1. the reaction Ir(hfac)(CO)2* → Ir(CF3C(O)CC(CF3)O)(CO)2* + H* on Ir(211) precovered with 4.4 Al per nm², 1.82 nm² cell, hfac: hexafluoroacetylacetonate: r2SCAN+rVV10//rev-vdW-DF2 (remark: the same calculation in rev-vdW-DF2 missed its lab check on clean surfaces' barriers; the barrier may be too high, as the path starts above the reactants' lowest state) transition-state level on the energy profile, with the gas-phase reactant as zero -4.99 eV
2. CCCC(CF3)O* → CCCC(CF2)O* + F* on Al/Cu-terminated θ-CuAl2(101): rev-vdW-DF2 (remark: not checked against measurements; the surface itself rearranges) reaction energy for separately adsorbed reactants and products -1.07 eV
3. elementary step N2H4* → NH2NH* + H* on Cl-covered Ru(0001) with 5.9 preadsorbed Cl atoms per nm², surface cell area 1.02 nm²: harmonic transition-state theory on rev-vdW-DF2 (remark: this method missed its lab check on clean surfaces' barriers) log10 of the forward rate coefficient in s⁻¹ at 200 °C 3.1, log10 of the forward rate coefficient in s⁻¹ at 300 °C 5.0, log10 of the forward rate coefficient in s⁻¹ at 400 °C 6.3, 300 °C reverse rate constant per site at unit coverages, log10(k/s⁻¹) 3.9
4. O2* splitting into 2 O* on Rh(111) precovered with 1.3 hfac per nm², 1.57 nm² cell, hfac: hexafluoroacetylacetonate: harmonic transition-state theory on optB88-vdW//rev-vdW-DF2 (remark: the same calculation in rev-vdW-DF2 missed its lab check on clean surfaces' barriers; any barrier to entering the layer is left out) log₁₀ of the reaction probability per gas-surface collision at 300 °C, without blocking by the layer 0.0